a bilayer of α-In2Se3-type Al2Se3 (fourfold side down) on α-In2Se3-type Al2Se3 (fourfold side up) midway between AcBbA BaAcB and AcBbA CbBaC stacking, sites lettered from the bottom, anions in capitals by optB86b-vdW (remark: not checked against measurements; sensitive to the choice of valence shells) => energy relative to AcBbA BaAcB stacking 12.15 meV per unit cell, interlayer spacing between the facing atomic planes 3.398 Å